DFT results

Calculations on hexagonal beta-CCuNS with vdW-DF2 yield a min. optical phonon freq. at Γ (imag. as negative) of 30.74 cm^-1.
With r2SCAN, we obtain for tetragonal indium gallium antimonide (InGa3Sb4) (space group I-42m, #121) a formation energy of -0.23 eV/atom.
Calculations on SrGeBr (space group R-3m) with r2SCAN yield a theoretical density of 4.260 g/cm^3, an avg. NN distance rNN of 2.889 Å, a lattice constant a of 4.279 Å, a lattice parameter c of 35.42 Å and a mean distance between the bromine site and the 4 closest atoms of 3.299 Å.
Calculations on trigonal BaO8Sb2Zr (space group P-3m1, #164) with HLE16 yield an electron effective mass of 0.66 m₀.
Calculations on monoclinic cadmium yttrium selenide (CdY4Se7) (space group Cm, #8) with PBEsol (remark: doubtful) yield an average high-frequency dielectric constant of 9.261 and a static refractive index n(0) averaged over directions of 3.043.
With HSE12, we obtain for Pt3Rh (space group Pm-3m) a min. optical phonon freq. at Γ (imag. as negative) of 131.9 cm^-1.
With PBEsol, we obtain for rhombohedral AsIn4PSb2 (space group R3m, #160) (at 1 GPa) a min. optical phonon freq. at Γ (imag. as negative) of 26.48 cm^-1.
With r2SCAN, we obtain for monoclinic Br4Cl2CsLiSn (space group C2, #5) a cell volume per atom of 36.0 Å^3/atom.
Calculations on monoclinic CHfNTi (space group P2/m, #10) with PBEsol yield an intrinsic resistivity at 300 K of 16.7 μΩ cm.
With PBEsol, we obtain for BaMgPO4F (space group C2/c) (remark: doubtful) a hole effective mass mh* harmonically averaged over directions of 2.145 m₀.
Calculations on rhombohedral B2PSb (space group R3m, #160) with r2SCAN yield a cell volume per atom of 14.8 Å^3/atom.
Calculations on orthorhombic cesium potassium palladium iodide (CsKPdI4) (space group Pmmm, #47) with PBEsol yield a formation energy of -1.13 eV/atom.
Calculations on Mg3PBr3 (space group Pm-3m) with PET-OMAD-S (machine-learned potential) yield a min. optical phonon freq. at Γ (imag. as negative) of 61.23 cm^-1.
With r2SCAN, we obtain for tetragonal Ni-Ag-Al compound NiAgAl4 (space group P4/mmm, #123) (remark: without LO-TO splitting) a highest-frequency Γ mode without LO–TO splitting of 325 cm^-1.
With PBEsol, we obtain for tetragonal hafnium zirconium tantalum silicide (HfZrTa2Si2) (space group I4mm, #107) a bulk modulus of 169 GPa.
With PBEsol, we obtain for ZnPd5As (space group P4/mmm) a bulk modulus of 176 GPa.
Calculations on rhombohedral titanium cobalt platinum germanide (Ti3CoPt2Ge3) (space group R32, #155) with HSE06 yield a computed bandgap energy of 0.00 eV.
Calculations on cubic calcium copper silicide (Ca2CuSi) (space group Fm-3m, #225) with HSE06 yield an electronic DOS in a window of about ±0.2 eV centered on the Fermi energy of 0.355 states/eV per atom, an average electron speed at the Fermi level of 6.053 10⁵ m/s, a modulus of rigidity (Hill average) of 24.30 GPa, an E_VRH of 62.14 GPa, a second-order elastic constant C11 of 60.68 GPa and a second-order elastic constant C12 of 39.88 GPa.
With r2SCAN, we obtain for Cu3ScS4 (space group Cmmm) a formation energy of -0.75 eV/atom.
With r2SCAN+rVV10, we obtain for rhombohedral P2PbTe4 (space group R-3m, #166) (cell parameters taken from PbAs2Te4) a min. optical phonon freq. at Γ (imag. as negative) of -85.15 cm^-1.
Calculations on tetragonal Cs2I4Se (space group I4/mmm, #139) (-2.4% equibiaxial strain in (001)) with CHGNet 0.3.0+D3(BJ) (machine-learned potential) yield a min. optical phonon freq. at Γ (imag. as negative) of -33.43 cm^-1.
Calculations on trigonal lead cadmium tin sulfide (PbCdSnS3) (space group P3m1, #156) with HSE06 yield a cell volume per atom of 23.8 Å^3/atom.
With LDA, we obtain for orthorhombic magnesium cadmium zinc sulfide (MgCdZn2S4) (space group Amm2, #38) a formation energy of -0.93 eV/atom.
With HSEsol, we obtain for orthorhombic lithium bismuth selenide (Li3BiSe4) (space group Cmmm, #65) a cell volume per atom of 20.2 Å^3/atom.